According to hybrid DFT (HSE06), Ca2LaCuSe4 (Cmmm) has a formation energy of -1.76 eV/atom.
According to BEEF-vdW, Ti3Te2Se (C2/m) has a formation energy of -0.78 eV/atom.
According to hybrid DFT (HSE06), Sn2HfPbO6 (P4mm) (remark: doubtful: it includes the strain energy of another functional's geometry) has a formation energy of -1.98 eV/atom.
At the BEEF-vdW level, Ni4Co (I4/m) (remark: doubtful: it includes the strain energy of another functional's geometry) shows a formation energy of 0.03 eV/atom.
At the hybrid DFT (HSE06) level, W2V6Ti3Ta (R-3m) (ordered R-3m structure with 50% unlike-atom pairs) (remark: doubtful: it includes the strain energy of another functional's geometry) shows a formation energy of 0.00 eV/atom.
At the DFT-PBEsol level, C8H9NSe (P-1) (remark: doubtful: it includes the strain energy of another functional's geometry) shows a formation energy of -0.05 eV/atom.
According to SCAN, Cu7Nb (Fm-3m) (remark: doubtful: it includes the strain energy of another functional's geometry) has a formation energy of 0.22 eV/atom.
At the SevenNet-0 (machine-learned potential) level, Hg3Mg4S6Se (R3m) shows a formation energy of -0.83 eV/atom.
According to DFT (LDA), K2HgCl4 (C2/m) (remark: doubtful: it includes the strain energy of another functional's geometry) has a formation energy of -1.57 eV/atom.
As measured, NiSi2 (Fm-3m) has a formation enthalpy of -94.2 kJ/mol, or -0.325 eV/atom (298 K). According to rSCAN, NiSi2 (Pnnm) (remark: doubtful: it includes the strain energy of another functional's geometry) has a formation energy of -0.15 eV/atom.
At the PET-OMAD-S (machine-learned potential) level, LaSi4C4 (P-6m2) shows a formation energy of 0.25 eV/atom.
At the DFT (r2SCAN) level, IrFe6V (P4/mmm) (remark: doubtful) shows a formation energy of -0.14 eV/atom.